DFT results

We ran DFT-HSE06 on SrAlGaGe2O8 [P3] (remark: doubtful: it includes the strain energy of another functional's geometry) and found that its energy of mixing from SrAl2Ge2O8 and SrGa2Ge2O8 in the P-3 structure is 1.750 meV/atom.